Simulation summary

A selenium monovacancy paired with a tungsten monovacancy in 2H-WSe₂ (2H structure, lattice parameters fixed at measured values, net charge 0) was studied in r2SCAN meta-GGA, where its net Bader charge of one selenium atom located 0.2 Å from the centre of the defect equals -0.43 e, its mean QTAIM charge q(W) of 2 atoms 2.3 Å from the centre of the defect equals 1.02 e, its mean QTAIM charge q(Se) of 2 atoms 3.2 Å from the centre of the defect equals -0.49 e, its mean QTAIM charge q(Se) of 2 atoms 3.3 Å from the centre of the defect equals -0.50 e, its net Bader charge of one tungsten atom located 3.6 Å from the centre of the defect equals 1.17 e and its mean QTAIM charge q(Se) of 4 atoms 3.6 Å from the centre of the defect equals -0.56 e.